DFT results

GGA-PBEsol gives CuAu-ordered Ga2SbAs [P-4m2] a bulk modulus of 60 GPa.